Within r²SCAN+rVV10, the band of the O-H stretch of OH bonded to Zr (the 3rd highest in wavenumber of 3 such; one mode per cell) at the reacting site before the step Zr-O-H* + HfCl4 → Zr-O-HfCl3* + HCl (earlier: ZrCl4 binds at O-H and loses Cl as HCl, then H2O replaces the grafted group's Cl with OH, releasing HCl (three times)) on hydroxylated α-cristobalite SiO2(101) (single silanols, 4.9 OH/nm²) (1.6 nm² cell) (remark: such values missed their lab check in r2SCAN+rVV10) is found to have a vibrational frequency in the harmonic approximation of 3801 cm-1, a Morse-corrected vibrational frequency of 3617 cm-1 and a harmonic wavenumber after deuteration (H → D) of 2766 cm-1.